With ωB97X-D3(BJ), we obtain for gaseous Mo(cyclo[NSiH2NHSiH2])(N(CH3)2)3 a μ of 0.86 D.
Calculations on tantalum-site lithium in tantalum hemicarbide [No. 164] (chemical-potential range limited by precipitation of the pure elements or by vacancies forming spontaneously, without other compounds as competing phases) with r²SCAN (remark: not checked against measurements) yield a defect formation energy of dissolved Li, Ta-rich chemical potentials, bulk Li reference of 2.92 eV and a defect formation energy of dissolved Li, C-rich chemical potentials, bulk Li reference of 1.83 eV.